[r²SCAN] NiCuO4 (Imma): highest spin magnetic moment among all atomic sites = 0.494 Bohr magnetons
[GGA-PBE] In2PAs(11-20) surface (R3m, No. 160), 6.4 Å film: surface energy γ = 0.54 J/m²
[GGA-PBEsol] CoSnO3 (R-3, No. 148): volume = 11.2 Å3/atom
[r²SCAN] MgCdSe2(11-20) surface (R3m, No. 160), 8.6 Å film: theoretical E_gap = 2.48 eV
[GGA-PBE] Hf3CN2 (C2/m), (100) surface, 9.7 Å film: N(E) within ~0.2 eV of EF = 0.455 states/eV per atom
[GGA-PBEsol] NaCl-type CaSe(110) surface, 10.5 Å film: surface energy γ = 0.89 J/m²
[GGA-PBE] Al3PAs2 (I-4m2, No. 119): elastic stiffness coefficient c13 = 52.86 GPa, elastic stiffness coefficient c33 = 110.1 GPa, elastic stiffness coefficient c44 = 53.96 GPa, ν_VRH = 0.256, estimated Vickers hardness (empirical correlation) = 6.367 GPa, polycrystalline longitudinal sound velocity = 6.332 km/s
[r²SCAN] Nb2O5(010) surface (Pmmn, No. 59), 19.3 Å film: ionization potential (IP) = 6.09 eV; vs experiment: Nb2O5 (phase not stated): ionisation energy = 7.79 eV